Computed values

r²SCAN predicts that CsGaS3 in P21/c has a formation enthalpy of -1.0 eV per atom.